Calculated properties

When the (310) surface of Fe7Ga3 (C2/m) is calculated with r²SCAN, the surface energy is 1.92 J/m2.

When lead hafnate (Pnma, orthorhombic) is calculated with r²SCAN, the area-weighted mean surface energy from the Wulff construction is 0.86 J/m2, the Wulff area ratio A_{hkl}/A_total for the dominant form is 63 %, the flatness of the Wulff construction is 1.01, the elongation of the equilibrium morphology is 1.01, the degree of sphericity of the equilibrium crystal habit is 0.84 and the ΔEf (5 nm particle) is -2.646 eV per atom.

We ran r²SCAN on Ag₃BiCu₃O₈ (R-3m, rhombohedral) and found that its V/N is 15.3 Å^3/atom.

We ran r²SCAN on ordered HfSb₀.₅As₀.₅ (P-6m2, hexagonal) and found that its V/N is 22.4 Å^3/atom.

When KHf₄N₅ (R-3m, rhombohedral) is calculated with GGA-PBEsol, the V/N is 12.7 Å^3/atom.

When GePoO4 (I41/amd) is calculated with r²SCAN, the shear elastic modulus is 61 GPa and the elastic modulus (E) is 164 GPa.

We ran LDA on the (001) surface of La₂TbAu₂As₄ (C2/m, monoclinic) and found that its surface energy is 0.47 J/m2.

When Tl2Mg12Cd4InAlSe18 (P1) is calculated with r²SCAN, the density ρ is 4.34 g cm⁻³, the decomposition energy ΔEd (compound minus competing phases) is 29 meV/atom and the cohesive energy of the solid is 3.27 eV per atom.

When the (110) surface of Heusler Co₂ZrSn (Fm-3m, cubic) is calculated with r²SCAN, the adsorption energy of intact NH₃ (r²SCAN) is -1.16 eV.

When the (201) surface of FeSi-type PtAl is calculated with r²SCAN, the surface energy is 1.79 J/m2.

When CdIn2Se4 (P-42m) is calculated with r2SCAN+rVV10, the calculated Eg is 1.33 eV. In experiments on it, the band gap is 1.55 eV (α, indirect, photoconductivity).

We ran GGA-PBEsol on CsTi3O6 (C2/m) (remark: the magnetic order is undecided) and found that its net spin moment is 0.10 μB/atom.

When Zr5Si6Se4 (P4/n) is calculated with r²SCAN, the density ρ is 5.61 g cm⁻³, the decomposition energy ΔEd (compound minus competing phases) is 77 meV/atom, the cohesive energy of the solid is 5.45 eV per atom and the Fermi-level density of states is 0.32 per eV per atom.

When the (010) surface of TiCoB₃ (Cmcm, orthorhombic) (no spin) is calculated with r²SCAN, the surface energy is 2.85 J/m2.

We ran r²SCAN on silver tantalate (R-3c, rhombohedral) and found that its enthalpy of formation is -2.23 eV per atom.

We ran RPBE on the (0001) surface of Y3Zr2Sn3 (P63/mcm) (remark: on (0001), C next to Zr, H to Y and Zr) and found that its E_ads(dissociated CH₄, adjacent fragments, RPBE) is -0.38 eV.

When SiBAsO₆ (P1, triclinic) is calculated with r2SCAN+rVV10, the electron density-of-states effective mass is 0.67 m0, the hole density-of-states effective mass is 10.06 m0, the smallest vertical gap to the next band up among states near the conduction band edge is 3.42 eV, the electron effective mass in the lightest direction is 0.58 m0, the largest principal value of the conduction-band effective mass tensor is 0.88 m0 and the energy of the lowest opposite-spin conduction state above the conduction band minimum is 0.00 eV.

We ran r2SCAN+rVV10 on the (021) surface of Ag₁₁MnGeAs₃Se₁₆ (Cm, monoclinic) and found that its surface energy is 0.35 J/m2.

We ran r²SCAN on Pd₃PtB₂ (P2₁, monoclinic) and found that its incompressibility is 196 GPa.

We ran r2SCAN+rVV10 on rhenium(III) bromide (P2₁/m, monoclinic) and found that its density ρ is 6.00 g cm⁻³, its decomposition energy ΔEd (compound minus competing phases) is -70 meV/atom and its cohesive energy of the solid is 3.55 eV per atom. As measured, ReBr3 (monoclinic) has a density of 6.1 g/cm³ (298 K). As measured, ReBr3 (phase not stated) has a cohesive energy of 3.33 eV per atom (heats of formation).

When K₂Ni₃S₄ (Fmmm, orthorhombic) is calculated with r²SCAN, the enthalpy of formation is -0.87 eV per atom.

When Dy2Ni2Sn (Immm) is calculated with r²SCAN, the V/N is 19.6 Å^3/atom.

When Hf₃Pt₃In₂Sb (Imm2, orthorhombic) is calculated with r²SCAN, the enthalpy of formation is -0.97 eV per atom.

We ran r²SCAN on Mo₃Pd₂₅In₄ (Fm-3m, cubic) and found that its V/N is 15.5 Å^3/atom.